Simulation summary

Al3RuNb2 (P63/mmc, No. 194)
functional: r²SCAN
color coordinate L*: 77
a*: 3
CIELAB b*: -1
metric chroma C*_ab: 3

Ga3Co2 (P-3m1, No. 164)
functional: r²SCAN
N(E_F): 0.62 per eV per atom

C32H24N2O2 (C2)
functional: r²SCAN + SOC
spin splitting of the valence band: 0.00 meV
SOC-induced conduction-band spin splitting: 0.00 meV

Hg2CaTeO6 (R-3, No. 148)
functional: r²SCAN shifted to the HSE06 gap
calculated excess of the optical onset over the energy gap: 0.83 eV
direct absorption edge (α = 10 μm⁻¹): 3.55 eV
direct absorption coefficient at 589 nm: 0.00 per μm
η_max of an ideal 0.5 μm thick solar cell (direct transitions only): 3.1 %